Computed values

tetragonal Ba₂AtBr₃ (P4̄m2) was studied in r²SCAN+rVV10 shifted to the HSE06 gap, where its onset of direct absorption at 1 per μm equals 4.98 eV, its theoretical onset above band gap equals 0.35 eV, its onset of direct absorption at 10 per μm equals 5.42 eV, its direct absorption at 589 nm equals 0.00 per μm and its efficiency of an ideal solar cell 0.5 μm thick by direct absorption equals 0.0 %.
triclinic C₆H₅N₂Cl (P1̄) was studied in r²SCAN+rVV10 shifted to the HSE06 gap, where its onset of direct absorption at 1 per μm equals 3.54 eV, its theoretical onset above band gap equals 0.03 eV, its onset of direct absorption at 10 per μm equals 3.58 eV, its direct absorption at 589 nm equals 0.00 per μm and its efficiency of an ideal solar cell 0.5 μm thick by direct absorption equals 1.1 %.
Within r²SCAN+rVV10 shifted to the HSE06 gap, Cu3(TeO3)2Cl2 (C2/m) is found to have an onset of direct absorption at 1 per μm of 3.49 eV, a theoretical onset above band gap of 0.30 eV, an onset of direct absorption at 10 per μm of 3.53 eV, a direct absorption at 589 nm of 0.00 per μm and an efficiency of an ideal solar cell 0.5 μm thick by direct absorption of 1.3 %.
Cu9O2(PO4)4(OH)2 (P-1) was studied in r²SCAN shifted to the HSE06 gap, where its onset of direct absorption at 1 per μm equals 3.68 eV, its theoretical onset above band gap equals 0.03 eV, its onset of direct absorption at 10 per μm equals 3.94 eV, its direct absorption at 589 nm equals 0.00 per μm and its efficiency of an ideal solar cell 0.5 μm thick by direct absorption equals 0.6 %.
triclinic C₂₀H₁₄BrClN₂O₂ (P1̄) was studied in r²SCAN+rVV10 shifted to the HSE06 gap, where its onset of direct absorption at 1 per μm equals 3.39 eV, its theoretical onset above band gap equals 0.04 eV, its onset of direct absorption at 10 per μm equals 3.39 eV, its direct absorption at 589 nm equals 0.00 per μm and its efficiency of an ideal solar cell 0.5 μm thick by direct absorption equals 1.0 %.
tetragonal UTl₂Br₅Cl (I4mm) was studied in r²SCAN+rVV10 shifted to the HSE06 gap, where its onset of direct absorption at 1 per μm equals 3.12 eV, its theoretical onset above band gap equals 0.04 eV, its onset of direct absorption at 10 per μm equals 5.32 eV, its direct absorption at 589 nm equals 0.00 per μm and its efficiency of an ideal solar cell 0.5 μm thick by direct absorption equals 0.9 %.
Rb2HgI2F2 (I4/mmm) was studied in r²SCAN shifted to the HSE06 gap + SOC, where its onset of direct absorption at 1 per μm equals 3.21 eV, its theoretical onset above band gap equals 0.35 eV, its onset of direct absorption at 10 per μm equals 3.97 eV, its direct absorption at 589 nm equals 0.00 per μm and its efficiency of an ideal solar cell 0.5 μm thick by direct absorption equals 3.4 %.
Within r²SCAN shifted to the HSE06 gap, triclinic bismuth scandium niobium oxide (Bi₆ScNb₃O₁₈) (P1) is found to have an onset of direct absorption at 1 per μm of 4.40 eV, a theoretical onset above band gap of 0.59 eV, an onset of direct absorption at 10 per μm of 4.79 eV, a direct absorption at 589 nm of 0.00 per μm and an efficiency of an ideal solar cell 0.5 μm thick by direct absorption of 0.0 %.
monoclinic C₁₀H₁₀ClNO₃ (P2₁) was studied in r²SCAN+rVV10 shifted to the HSE06 gap, where its onset of direct absorption at 1 per μm equals 4.58 eV, its theoretical onset above band gap equals 0.03 eV, its onset of direct absorption at 10 per μm equals 4.77 eV, its direct absorption at 589 nm equals 0.00 per μm and its efficiency of an ideal solar cell 0.5 μm thick by direct absorption equals 0.0 %.
trigonal lead magnesium cobalt fluoride (PbMgCoF₆) (P3̄1c) was studied in r²SCAN+U shifted to the HSE06 gap, where its onset of direct absorption at 1 per μm equals 5.70 eV, its theoretical onset above band gap equals 0.66 eV, its onset of direct absorption at 10 per μm equals 6.58 eV, its direct absorption at 589 nm equals 0.00 per μm and its efficiency of an ideal solar cell 0.5 μm thick by direct absorption equals 0.0 %.
Within r²SCAN shifted to the HSE06 gap, orthorhombic SnP₄O₁₁ (Cmce) is found to have an onset of direct absorption at 1 per μm of 5.84 eV, a theoretical onset above band gap of 0.02 eV, an onset of direct absorption at 10 per μm of 6.12 eV, a direct absorption at 589 nm of 0.00 per μm and an efficiency of an ideal solar cell 0.5 μm thick by direct absorption of 0.0 %.
monoclinic lithium niobium oxide (LiNb₁₃O₃₃) (C2/m) was studied in r²SCAN shifted to the HSE06 gap, where its onset of direct absorption at 1 per μm equals 4.26 eV, its theoretical onset above band gap equals 1.07 eV, its onset of direct absorption at 10 per μm equals 4.50 eV, its direct absorption at 589 nm equals 0.00 per μm and its efficiency of an ideal solar cell 0.5 μm thick by direct absorption equals 0.0 %.
Within r²SCAN shifted to the HSE06 gap, triclinic Ca₂Ge(PO₄)₂·2H₂O (P1̄) is found to have an onset of direct absorption at 1 per μm of 5.46 eV, a theoretical onset above band gap of 0.28 eV, an onset of direct absorption at 10 per μm of 5.64 eV, a direct absorption at 589 nm of 0.00 per μm and an efficiency of an ideal solar cell 0.5 μm thick by direct absorption of 0.0 %.
Within r²SCAN+rVV10 shifted to the HSE06 gap, orthorhombic NaCHN₄·H₂O (Pmma) is found to have an onset of direct absorption at 1 per μm of 6.63 eV, a theoretical onset above band gap of 0.55 eV, an onset of direct absorption at 10 per μm of 7.00 eV, a direct absorption at 589 nm of 0.00 per μm and an efficiency of an ideal solar cell 0.5 μm thick by direct absorption of 0.0 %.
BaSbO2Cl (Cmcm) was studied in r²SCAN shifted to the HSE06 gap, where its onset of direct absorption at 1 per μm equals 4.68 eV, its theoretical onset above band gap equals 0.70 eV, its onset of direct absorption at 10 per μm equals 5.09 eV, its direct absorption at 589 nm equals 0.00 per μm and its efficiency of an ideal solar cell 0.5 μm thick by direct absorption equals 0.0 %.
Within r²SCAN shifted to the HSE06 gap, triclinic Cs₂U₃O₁₄Te₂ (P1̄) is found to have an onset of direct absorption at 1 per μm of 4.17 eV, a theoretical onset above band gap of 0.22 eV, an onset of direct absorption at 10 per μm of 4.66 eV, a direct absorption at 589 nm of 0.00 per μm and an efficiency of an ideal solar cell 0.5 μm thick by direct absorption of 0.0 %.
RbLa2C6O6N6Cl (P63/m) was studied in r²SCAN shifted to the HSE06 gap, where its onset of direct absorption at 1 per μm equals 6.05 eV, its theoretical onset above band gap equals 0.11 eV, its onset of direct absorption at 10 per μm equals 6.07 eV, its direct absorption at 589 nm equals 0.00 per μm and its efficiency of an ideal solar cell 0.5 μm thick by direct absorption equals 0.0 %.
Within r²SCAN+rVV10 shifted to the HSE06 gap, Rb3Ce2TmS6 (C2/m) (remark: 4f levels left out) is found to have an onset of direct absorption at 1 per μm of 3.11 eV, a theoretical onset above band gap of 0.07 eV, an onset of direct absorption at 10 per μm of 5.42 eV, a direct absorption at 589 nm of 0.00 per μm and an efficiency of an ideal solar cell 0.5 μm thick by direct absorption of 2.9 %.
monoclinic BaKSbS₄ (P2₁/m) was studied in r²SCAN+rVV10 shifted to the HSE06 gap, where its onset of direct absorption at 1 per μm equals 3.01 eV, its theoretical onset above band gap equals 0.07 eV, its onset of direct absorption at 10 per μm equals 3.52 eV, its direct absorption at 589 nm equals 0.00 per μm and its efficiency of an ideal solar cell 0.5 μm thick by direct absorption equals 4.4 %.
orthorhombic TiSi₂O₆ (Pbca) was studied in r²SCAN shifted to the HSE06 gap, where its onset of direct absorption at 1 per μm equals 6.07 eV, its theoretical onset above band gap equals 0.10 eV, its onset of direct absorption at 10 per μm equals 6.19 eV, its direct absorption at 589 nm equals 0.00 per μm and its efficiency of an ideal solar cell 0.5 μm thick by direct absorption equals 0.0 %.
Within r²SCAN shifted to the HSE06 gap, tetragonal rubidium gold oxide (RbAuO) (I4/mmm) is found to have an onset of direct absorption at 1 per μm of 3.46 eV, a theoretical onset above band gap of 0.73 eV, an onset of direct absorption at 10 per μm of 4.04 eV, a direct absorption at 589 nm of 0.00 per μm and an efficiency of an ideal solar cell 0.5 μm thick by direct absorption of 1.1 %.
RbTl2V3F12 (R-3m) was studied in r²SCAN+U shifted to the HSE06 gap, where its onset of direct absorption at 1 per μm equals 3.48 eV, its theoretical onset above band gap equals 0.33 eV, its onset of direct absorption at 10 per μm equals 7.00 eV, its direct absorption at 589 nm equals 0.00 per μm and its efficiency of an ideal solar cell 0.5 μm thick by direct absorption equals 1.0 %.
inverse spinel magnesium ferrite (Imma) was studied in r²SCAN+U shifted to the HSE06 gap, where its onset of direct absorption at 1 per μm equals 3.30 eV, its theoretical onset above band gap equals 0.58 eV, its onset of direct absorption at 10 per μm equals 3.88 eV, its direct absorption at 589 nm equals 0.00 per μm and its efficiency of an ideal solar cell 0.5 μm thick by direct absorption equals 1.9 %.
Within r²SCAN+U shifted to the HSE06 gap, trigonal nickel manganese fluoride (Ni₂MnF₆) (P3̄1m) is found to have an onset of direct absorption at 1 per μm of 5.26 eV, a theoretical onset above band gap of 0.17 eV, an onset of direct absorption at 10 per μm of 5.39 eV, a direct absorption at 589 nm of 0.00 per μm and an efficiency of an ideal solar cell 0.5 μm thick by direct absorption of 0.0 %.
Within r²SCAN+rVV10 shifted to the HSE06 gap, triclinic C₂₆H₂₆BrN₃O₃ (P1) is found to have an onset of direct absorption at 1 per μm of 3.18 eV, a theoretical onset above band gap of 0.02 eV, an onset of direct absorption at 10 per μm of 3.24 eV, a direct absorption at 589 nm of 0.00 per μm and an efficiency of an ideal solar cell 0.5 μm thick by direct absorption of 1.8 %.
C16H26N2O7 (P1) was studied in r²SCAN+rVV10 shifted to the HSE06 gap, where its onset of direct absorption at 1 per μm equals 5.42 eV, its theoretical onset above band gap equals 0.03 eV, its onset of direct absorption at 10 per μm equals 5.74 eV, its direct absorption at 589 nm equals 0.00 per μm and its efficiency of an ideal solar cell 0.5 μm thick by direct absorption equals 0.0 %.
hexagonal H₅O₇InP₂ (P6₃mc) was studied in r²SCAN+rVV10 shifted to the HSE06 gap, where its onset of direct absorption at 1 per μm equals 6.95 eV, its theoretical onset above band gap equals 1.03 eV, its onset of direct absorption at 10 per μm equals 7.30 eV, its direct absorption at 589 nm equals 0.00 per μm and its efficiency of an ideal solar cell 0.5 μm thick by direct absorption equals 0.0 %.
tetragonal Ga₂Se₂S (I4₁md) was studied in r²SCAN+rVV10 shifted to the HSE06 gap, where its onset of direct absorption at 1 per μm equals 2.95 eV, its theoretical onset above band gap equals 0.06 eV, its onset of direct absorption at 10 per μm equals 3.88 eV, its direct absorption at 589 nm equals 0.00 per μm and its efficiency of an ideal solar cell 0.5 μm thick by direct absorption equals 5.0 %.
ε-Bi2O3 (Pccn) was studied in r²SCAN shifted to the HSE06 gap, where its onset of direct absorption at 1 per μm equals 3.55 eV, its theoretical onset above band gap equals 0.27 eV, its onset of direct absorption at 10 per μm equals 4.16 eV, its direct absorption at 589 nm equals 0.00 per μm and its efficiency of an ideal solar cell 0.5 μm thick by direct absorption equals 1.0 %.
orthorhombic germanium(IV) sulfide (Ibam) was studied in r²SCAN+rVV10 shifted to the HSE06 gap, where its onset of direct absorption at 1 per μm equals 3.76 eV, its theoretical onset above band gap equals 0.73 eV, its onset of direct absorption at 10 per μm equals 4.15 eV, its direct absorption at 589 nm equals 0.00 per μm and its efficiency of an ideal solar cell 0.5 μm thick by direct absorption equals 0.6 %.
Within r²SCAN shifted to the HSE06 gap, hexagonal Sr₅O₁₃As₃ (P6₃/m) is found to have an onset of direct absorption at 1 per μm of 3.71 eV, a theoretical onset above band gap of 0.14 eV, an onset of direct absorption at 10 per μm of 7.41 eV, a direct absorption at 589 nm of 0.00 per μm and an efficiency of an ideal solar cell 0.5 μm thick by direct absorption of 0.5 %.
rhombohedral TlAlB₂O₆ (R3̄) was studied in r²SCAN shifted to the HSE06 gap, where its onset of direct absorption at 1 per μm equals 4.29 eV, its theoretical onset above band gap equals 0.27 eV, its onset of direct absorption at 10 per μm equals 4.92 eV, its direct absorption at 589 nm equals 0.00 per μm and its efficiency of an ideal solar cell 0.5 μm thick by direct absorption equals 0.0 %.